Simulation summary

Within r²SCAN, orthorhombic Hf$_2$ZrC$_3$ (#62) is found to have a Bader partial charge averaged over Hf sites of 2.06 e, a Bader partial charge averaged over Zr sites of 2.01 e and a Bader partial charge averaged over C sites of -2.04 e.